compound & symmetry & case & theory & calculated band-gap energy [eV] \\
\hline
ordered TlI0.5Cl0.5 & Amm2, no. 38 & (001) in-plane biaxial strain of +0.5% & RS-DDH & 2.60 \\